First-principles data

Task: estimate the PBEsol result for Na2Mg2SbAs (space group P4mm, #99) (m/n superlattice, m = 1, n = 1).
Answer: hole effective mass (harmonic mean over directions) 0.432 mₑ, isotropic shear modulus μ (Hill approximation) 18.33 GPa, Hill-averaged Young's modulus 46.11 GPa, largest normal-mode wavenumber at the simulation cell's Brillouin-zone center 292.2 cm-1, ν_VRH 0.257 and longitudinal sound velocity vl (polycrystalline) 4.162 km s⁻¹

Task: estimate the r2SCAN+rVV10 result for Cu4Fe2SiGeS8 (space group Pm, #6) (remark: doubtful).
Answer: hole effective mass (harmonic mean over directions) 1.518 mₑ